DFT results

When a C atom (bonded to 1 C at 1.64 Å and 3 Si at 1.90 to 1.93 Å; 2.6 Å from the defect's centre; 1.3 Å into the 4H-SiC from the interface at the Si face (0001) of 4H-SiC) at a regular C-C bond with added H (charge +1; 0.2 Å into the 4H-SiC from the interface at the Si face (0001) of 4H-SiC) in a stack of SiO2/4H-SiC (polar faces, model 4) is calculated with HSE06 (remark: one small model of the interface; the passivant doesn't stay bonded at the defect), the ground-state intrinsic atomic orbital (IAO) charge on the carbon atom is -0.80 e.